Calculated properties

compound, case, theory, remark, result
4H-silicon carbide, "aluminum incorporated on the carbon sublattice, at the h site of C, total magnetic moment 2 μ_B for q = +1 and 1 μ_B for q = 0", HISS + one-dimensional multiphonon theory with HSE06 coupling, "the same atoms are lower as another defect; the spin is unsure; the carrier changes its orbital on the way; from an extrapolated curve; other routes probably dominate; such values missed their lab check badly, and real capture can be far faster", "electron trapping cross-section at 300 K, direct multiphonon mechanism, trap charge +1 before capture 3.3e-24 cm²; direct non-radiative multiphonon capture cross-section for holes at 300 K, defect initially in charge state 0 1e-19 cm²"
alpha-aluminum oxide, "tungsten at an interstitial site, spin-polarized, total moment 1 μB at charge state +1 and 0 μB at charge state 0", HSE06 + one-dimensional multiphonon theory, "other routes probably dominate; depends on where the coupling is taken; such values missed their lab check badly, and real capture can be far faster", "electron trapping cross-section at 300 K, direct multiphonon mechanism, trap charge +1 before capture 8.7e-17 cm²; electron trapping cross-section at 150 K, direct multiphonon mechanism, trap charge +1 before capture 1.5e-16 cm²; electron trapping cross-section at 450 K, direct multiphonon mechanism, trap charge +1 before capture 7.5e-17 cm²; C_n (300 K, direct multiphonon capture, defect charge q = +1 before capture) 1.6e-09 cm³/s; activation energy of the electron capture cross-section near 300 K, charge state +1 -0.01 eV"